1. hexagonal wurtzite Al0.67Sc0.33N(0001) slab between the Ti-terminated (111) surfaces of two TiN electrodes shorted together, 8 cation planes thick, ordered alloy with zigzag chains of the rarer cation, rock-salt TiN strained to fit the film, single domain, with 1/3 F added for each outermost cation at its top interface, polarized toward the top interface: PBEsol on r2SCAN+rVV10 geometries (remark: not checked against measurements; the electrode is strained by up to 5.6%; includes any change in the interface's reconstruction) energy change from the stoichiometric interface (relative to F2 at 0 K, uncorrected) -4.11 eV per F added